Computed values

Compound & System & Functional & Remark & Result \\
\hline
Mo native oxide, modeled as a-MoO3 with 4.1 OH/nm² & butylphosphonic acid adsorbed, 1.46 nm² periodic slab model & transition-state theory on ωB97M-V//r2SCAN+rVV10 & not checked against measurements; one patch of a glass that a learned potential made & activation energy of non-dissociative desorption at 250 °C (Arrhenius) 1.55 eV; base-10 logarithm of the rate constant for desorption of the intact molecule in s⁻¹ at 150 °C 1.6; base-10 logarithm of the rate constant for desorption of the intact molecule in s⁻¹ at 250 °C 5.2; base-10 logarithm of the rate constant for desorption of the intact molecule in s⁻¹ at 350 °C 7.6; base-10 logarithm of the rate constant for desorption of the intact molecule in s⁻¹ at 450 °C 9.3 \\
amorphous Al2O3 with 7.2 OH per nm² & H2 adsorbed on a full inhibitor layer of trichloro(propyl)silane (bound by Si(nPr)Cl3 + H* → SiC3H7Cl2* + HCl; 2.7 per nm²), 1.11 nm² cell & transition-state theory on r2SCAN+rVV10 & this method missed its lab check on layers' densities and losses; one patch of a glass that a learned potential made; the slab has a lower form & activation energy of non-dissociative desorption at 250 °C (Arrhenius) 0.03 eV; log10 of the pre-exponential for desorption of the adsorbed molecule without reaction, in s⁻¹, at 250 °C 12.7; base-10 logarithm of the rate constant for desorption of the intact molecule in s⁻¹ at 150 °C 12.3; base-10 logarithm of the rate constant for desorption of the intact molecule in s⁻¹ at 250 °C 12.4; base-10 logarithm of the rate constant for desorption of the intact molecule in s⁻¹ at 350 °C 12.5; base-10 logarithm of the rate constant for desorption of the intact molecule in s⁻¹ at 450 °C 12.5 \\
model ruthenium native oxide, disordered RuO2 on Ru(0001), OH density 3.8 per nm² & HfCl4 adsorbed, 1.57 nm² periodic slab model & transition-state theory on rev-vdW-DF2//r2SCAN+rVV10 & not checked against measurements; includes a change of the surface's moments; its electronic state is in doubt; one patch of a glass that a learned potential made & activation energy of non-dissociative desorption at 250 °C (Arrhenius) 1.53 eV; base-10 logarithm of the rate constant for desorption of the intact molecule in s⁻¹ at 150 °C -0.8; base-10 logarithm of the rate constant for desorption of the intact molecule in s⁻¹ at 250 °C 2.7; base-10 logarithm of the rate constant for desorption of the intact molecule in s⁻¹ at 350 °C 5.0; base-10 logarithm of the rate constant for desorption of the intact molecule in s⁻¹ at 450 °C 6.7 \\
amorphous Si3N4 surface with 4.3 NH2 nm⁻² and 4.3 NH nm⁻² & RuO4 adsorbed on a full inhibitor layer of butanal (bound by butanal → C4H8O*; 0.9 per nm²), 1.16 nm² periodic slab model & transition-state theory on HSE06-D3(BJ)//r2SCAN+rVV10 & not checked against measurements; one patch of a glass that a learned potential made; the slab has a lower form; with estimated vibrations & activation energy of non-dissociative desorption at 250 °C (Arrhenius) 0.62 eV; base-10 logarithm of the rate constant for desorption of the intact molecule in s⁻¹ at 150 °C 8.0; base-10 logarithm of the rate constant for desorption of the intact molecule in s⁻¹ at 250 °C 9.5; base-10 logarithm of the rate constant for desorption of the intact molecule in s⁻¹ at 350 °C 10.4 \\
amorphous SiO2 film surface with an areal OH density of 4.1/nm² & trimethylaluminium adsorbed on a full inhibitor layer of bis(dimethylamino)dimethylsilane (bound by SiMe2(NMe2)2 + H* → SiC4H12N* + C2H7N; 2.1 per nm²), 1.45 nm² periodic slab model & transition-state theory on rev-vdW-DF2//r2SCAN+rVV10 & not checked against measurements; one patch of a glass that a learned potential made; the slab has a lower form; with estimated vibrations & activation energy of non-dissociative desorption at 250 °C (Arrhenius) 1.08 eV; base-10 logarithm of the rate constant for desorption of the intact molecule in s⁻¹ at 150 °C 5.9; base-10 logarithm of the rate constant for desorption of the intact molecule in s⁻¹ at 250 °C 8.4; base-10 logarithm of the rate constant for desorption of the intact molecule in s⁻¹ at 350 °C 10.1 \\
bare Mo(110) & phenylphosphonic acid adsorbed, 1.12 nm² cell & transition-state theory on optB88-vdW//r2SCAN+rVV10 & not checked against measurements & activation energy of non-dissociative desorption at 250 °C (Arrhenius) 3.60 eV; base-10 logarithm of the rate constant for desorption of the intact molecule in s⁻¹ at 150 °C -22.8; base-10 logarithm of the rate constant for desorption of the intact molecule in s⁻¹ at 250 °C -14.6; base-10 logarithm of the rate constant for desorption of the intact molecule in s⁻¹ at 350 °C -9.1; base-10 logarithm of the rate constant for desorption of the intact molecule in s⁻¹ at 450 °C -5.1 \\
bare Ru(0001) surface & methoxo(methyl)bis(methylcyclopentadienyl)hafnium adsorbed on a full inhibitor layer of butanethiol (bound by BuSH → C4H9S* + ½ H2; 5.7 per nm²), less one molecule per cell,, 1.57 nm² periodic slab model & transition-state theory on optB88-vdW//r2SCAN+rVV10 & not checked against measurements; with estimated vibrations & activation energy of non-dissociative desorption at 250 °C (Arrhenius) 0.90 eV; base-10 logarithm of the rate constant for desorption of the intact molecule in s⁻¹ at 150 °C 8.1; base-10 logarithm of the rate constant for desorption of the intact molecule in s⁻¹ at 250 °C 10.1; base-10 logarithm of the rate constant for desorption of the intact molecule in s⁻¹ at 350 °C 11.5 \\
hydroxylated monoclinic ZrO2(-111) facet bearing 4.5 bridging OH groups per square nanometer & trimethoxy(propyl)silane adsorbed, 1.33 nm² periodic slab model & transition-state theory on r2SCAN+rVV10 & not checked against measurements; includes a rearrangement of the surface & activation energy of non-dissociative desorption at 250 °C (Arrhenius) 2.16 eV; log10 of the pre-exponential for desorption of the adsorbed molecule without reaction, in s⁻¹, at 250 °C 23.6; base-10 logarithm of the rate constant for desorption of the intact molecule in s⁻¹ at 150 °C -2.1; base-10 logarithm of the rate constant for desorption of the intact molecule in s⁻¹ at 250 °C 2.8; base-10 logarithm of the rate constant for desorption of the intact molecule in s⁻¹ at 350 °C 6.1; base-10 logarithm of the rate constant for desorption of the intact molecule in s⁻¹ at 450 °C 8.5 \\